DFT results

## lithium iron aluminum oxide (Li2FeAlO4) (space group Pmn21), N-for-O substitution (site 2 of 3), 1 in 16
PBEsol+U results
remark: doubtful
computed widest gap near the Fermi level: 1.124 eV

## ZrRhAs (space group F-43m), (110) surface, 4.3 Å film
HSE06 results
ionization energy: 4.09 eV